Simulation summary

## tetragonal TaNb [P4/nmm, #129], P4/nmm order with 50% unlike pairs
PET-OMat-S (machine-learned potential) results
E − E(P4/nmm order, 25% unlike pairs): -0.176 meV atom⁻¹